{"compound": "Mg4MnO5", "space_group": "R-3m", "method": "DFT-PBE", "average electron effective mass [m₀]": 1.65}
{"compound": "Hg₃S₂Se", "space_group": "C2", "method": "PBE+D3", "average electron effective mass [m₀]": 0.54}
{"compound": "Li2AgAuPd2O4", "space_group": "Pmm2", "method": "DFT-PBE", "remark": "doubtful: the gap is so narrow that the bands may be inverted", "average electron effective mass [m₀]": 0.77}
{"compound": "K2PtC2", "space_group": "P-3m1", "system": "+1.8% shear strain between [11-20] and [1-100]", "method": "DFT-PBE", "remark": "doubtful", "average electron effective mass [m₀]": 0.25}
{"compound": "rock-salt SrSe", "system": "ε_[001] = -2.4%, uniaxial", "method": "PBE+D3(BJ)", "remark": "doubtful", "average electron effective mass [m₀]": 0.38}
{"compound": "SiO₂", "space_group": "P6₂22", "system": "ε_[0001] = +3%, uniaxial", "method": "DFT-r2SCAN", "average electron effective mass [m₀]": 0.52, "measured": "SiO2 (amorphous): electron mass = 0.5 m_e (film, tunnelling effective mass, thermally grown thin oxide, Fowler-Nordheim tunnelling)"}
{"compound": "GaAl₂Sb₃", "space_group": "I4̄m2", "system": "ε = +1% along [001], all other strain components zero", "method": "DFT-r2SCAN", "average electron effective mass [m₀]": 0.11}
{"compound": "PbSO₄", "space_group": "Pmn2₁", "method": "AM05", "average electron effective mass [m₀]": 0.79}